Crystal	Case	Method	Remark	E<sub>B</sub>(Mo 3d5/2) (E<sub>F</sub> = 0, calibrated to one experimental line) [eV]	ΔBE(Mo 3d5/2) vs. the substrate peak [eV]
adsorbate-free Mo(110)	surface Mo atom (bonded to 10 Mo, and to 2 Si of the adsorbate; 0.1 Å above the adsorbate-free surface's top heavy atom) beside intact adsorbed Si2H6, coverage 0.89 per nm²	PBEsol ΔSCF on r2SCAN+rVV10 geometries	its lab check passed, but had no case like this; partly dissociated, with a bond stretched by over 18%; at best metastable, as a reacted form is lower	227.65	-0.25